{"formula": "Sn₂ZrHf₃C₂", "sg": "P3m1", "xc": "MACE-MPA-0 (machine-learned potential)", "lowest ω_opt(Γ) (< 0 if imaginary) [cm-1]": 57.94}
{"formula": "Ga₇PAs₅Sb", "sg": "R3m", "xc": "r2SCAN+D3(BJ)", "remark": "doubtful: the gap is so narrow that the bands may be crossed or inverted", "theoretical direct gap Eg,dir [eV]": 0.099}
{"formula": "Ta3N", "sg": "P-6m2", "xc": "optB88-vdW", "mean density of states in a window of roughly ±0.2 eV centred on EF [states/eV per atom]": 0.745, "mean Fermi speed [10⁵ m/s]": 3.842}
{"formula": "Zr3Cd", "sg": "Pm-3m", "xc": "SCAN+rVV10", "mean density of states in a window of roughly ±0.2 eV centred on EF [states/eV per atom]": 0.843, "mean Fermi speed [10⁵ m/s]": 3.002}
{"formula": "PtSnZrS₆", "sg": "P3m1", "xc": "r²SCAN", "remark": "doubtful: it includes the strain energy of another functional's geometry", "enthalpy of formation [eV atom⁻¹]": -0.9}
{"formula": "NiBaPF", "sg": "P4/nmm", "case": "+1.6% biaxial strain in (001), no Poisson relaxation", "xc": "PBEsol", "lowest ω_opt(Γ) (< 0 if imaginary) [cm-1]": -47.70}
{"formula": "Si₅C₃SnGe", "sg": "Cm", "xc": "SevenNet-l3i5 (machine-learned potential)", "Voigt–Reuss–Hill shear modulus [GPa]": 48.79, "polycrystalline Young's modulus (Hill) [GPa]": 125.2, "highest phonon frequency at q = 0 for the cell used in the calculation [cm-1]": 794.9, "Poisson's ratio (Hill)": 0.283, "longitudinal wave speed cL in a polycrystal [km/s]": 6.169, "polycrystalline transverse sound velocity [km/s]": 3.393}
{"formula": "Rh₆As₃P", "sg": "Fmm2", "xc": "r²SCAN", "remark": "doubtful: the cell and its end members may not have kept one structure", "ΔH_mix relative to Rh₃P₂ (P-4m2) and Rh₃As₂ (P-4m2) [meV/atom]": -2.154}
{"formula": "Ba2AlAsO6", "sg": "Fm-3m", "xc": "r²SCAN", "lowest ω_opt(Γ) (< 0 if imaginary) [cm-1]": 155.0, "Δn (ne − no)": 0.000}
{"formula": "GaAgS₂", "sg": "C2/m", "experimental value": "GaAgS2 (chalcopyrite, I-42d): electronic permittivity = 5.7, refractive index = 2.4", "xc": "r²SCAN", "ε∞ (isotropic average)": 7.360, "polarization-averaged long-wavelength refractive index": 2.713}
{"formula": "In4AsPSb2", "sg": "I-4", "case": "-1% uniaxial strain along [001]", "xc": "Hartree-Fock", "E_strained − E_unstrained [meV/atom]": 0.627, "uniaxial stress (+ tensile, − compressive) [GPa]": -0.607}
{"formula": "AgScBaSe₃", "sg": "Cmcm", "xc": "PET-OMAD-S (machine-learned potential)", "Voigt–Reuss–Hill shear modulus [GPa]": 27.77, "polycrystalline Young's modulus (Hill) [GPa]": 70.59, "Poisson's ratio (Hill)": 0.271, "longitudinal wave speed cL in a polycrystal [km/s]": 3.853, "polycrystalline transverse sound velocity [km/s]": 2.160, "elastic Debye temperature θD [K]": 246.4}